First-principles data

Compound & Symmetry & Case & Functional & Remark & Result \\
\hline
ordered In$_{0.8}$Al$_{0.2}$N & I$\bar{4}$m2 & (100) slab, 6.9 Å thick & WC & doubtful: it includes the strain energy of another functional's geometry & surface energy 1.55 J m-2 \\
Sb4SeTe5 & Imm2 & (100) surface, 4.3 Å film & r2SCAN+D4 & - & calculated VBM–CBM gap 0.00 eV \\
W3MoC4 & - & (100) film, about 7 Å thick ({11-20} on the underlying hexagonal axes), with Cr for the outermost Mo & hybrid DFT (HSE06) & doubtful & electron work function 4.70 eV \\
SnTiF6 & C2/c & neutral Sn-on-Ti antisite, 48-atom cell & WC & - & calculated widest gap in the density of states around E$_F$ 2.963 eV; calculated electronic gap between occupied and empty levels 2.963 eV \\
half-Heusler MnRhSb & - & (110) slab, 6.4 Å thick & DFT-PBEsol & - & electron work function 4.52 eV \\
NbNi$_2$Zn$_3$ intermetallic & P4/mmm & point defect Pt$_{Ni}$, substituted fraction x = 1/8 & hybrid DFT (HSE06) & - & electronic density of states near the Fermi level (within about 0.4 eV) 0.360 states/eV per atom \\
ordered MgGeSb$_{1.5}$As$_{0.5}$ & C2 & - & DFT (r2SCAN) & - & E$_{form}$ -0.18 eV atom⁻¹ \\
ordered Zr$_{0.75}$Ti$_{0.25}$N & P$\bar{1}$ & point defect P$_{N}$ (next to 1 Ti and 5 Zr), substituted fraction x = 1/16 & DFT (r2SCAN) & - & lattice constant a 3.233 Å; b-axis lattice constant 5.582 Å; c lattice constant 5.582 Å; average bond length at the dopant site (6 nearest neighbors) 2.431 Å; change in cell volume per atom 3.421 % \\